Computed values

Task: estimate the DFT-r2SCAN result for tetragonal Al1 Ga1 N4 Sc2 (I-4, no. 82).
Answer: volume 12.6 Å³/atom